First-principles data

* D019 Mg$_3$Y in No. 194, neutral magnesium-on-yttrium antisite (Mg$_\text{Y}$), 24-atom supercell, Y-rich conditions: OFR2 (remark: doubtful: it includes the strain energy of another functional's geometry) formation energy E$_f$ 0.9 eV
* Ir$_4$Ni$_5$ in No. 139, neutral vacant nickel site (Va$_\text{Ni}$) (next to 6 Ir and 6 Ni), 27-site supercell: AM05 density of states within about 0.4 eV of the Fermi energy 1.470 states/eV per atom
* LuFeNO (110) surface in No. 123, 4.6 Å thick: PBEsol+SOC density of states within about 0.2 eV of the Fermi energy 0.492 states/eV per atom, largest local spin magnetic moment μ$_{spin}$ 3.360 Bohr magnetons, largest absolute orbital contribution to an atom's magnetic moment 0.082 Bohr magnetons
* Ca$_3$Cu$_2$O$_4$Br$_2$ in No. 139, neutral calcium interstitial (Ca$_\text{i}$), 33-atom supercell, referenced to the pure elements: HSE06+D3(BJ) (remark: doubtful: it includes the strain energy of another functional's geometry) formation energy E$_f$ -1.2 eV
* WIr in No. 123: PBEsol density of states within about 0.2 eV of the Fermi energy 0.434 states/eV per atom, mean carrier speed at the Fermi energy 7.989 10⁵ m/s
* Sr$_2$SeBr$_2$, substitutional tellurium impurity at the bromine site (Te$_\text{Br}$) in a sheet, 1 out of 14: r²SCAN substitution energy E$_{sub}$ 3.2 eV
* GaAl$_2$In$_2$BP$_6$ in No. 8: PET-MAD-S 1.6+D3(BJ) (machine-learned potential) bulk modulus K 85 GPa
* AuBiAs in P213, (001) surface, 13.1 Å film: PBEsol+D3(BJ) (remark: doubtful: it includes the strain energy of another functional's geometry) γ$_{surf}$ 1.0 J/m2
* BaCa$_6$Mg$_2$ in No. 123, neutral vacant calcium site (Va$_\text{Ca}$) (site 3 of 3), 36-site supercell: optPBE-vdW density of states within about 0.4 eV of the Fermi energy 1.260 states/eV per atom
* Cu$_8$SnGe in No. 89: PBEsol density of states within about 0.4 eV of the Fermi energy 0.310 states/eV per atom, ω$_{max}$(Γ) of the simulation cell 271.8 cm-1
* MgBi$_2$F$_{12}$ in No. 2, substitutional chlorine impurity at the fluorine site (Cl$_\text{F}$) (site 4 of 6), 1 out of 24: evGW@r2SCAN (remark: doubtful) calculated largest energy gap near the Fermi level 6.178 eV
* Mg$_4$Rh$_5$Zn (110) surface in No. 123, 8.7 Å thick: PBEsol density of states within about 0.2 eV of the Fermi energy 0.973 states/eV per atom